Computed values

The reaction MoOF3* + H2 → MoHF3(OH)* on amorphous Si3N4 with 4.3 NH2 and 4.3 NH per nm², carrying the product of N-H* + MoOF4 → N-MoOF3* + HF (1.16 nm² cell) was studied in r2SCAN+rVV10 (remark: its edge-sharing tetrahedra may be unusually reactive; one patch of a glass that a learned potential made; the slab has a lower form), where its interatomic distance across the newly formed H–O bond in the relaxed product equals 0.96 angstrom and its interatomic distance across the newly formed Mo–H bond in the relaxed product equals 1.68 angstrom.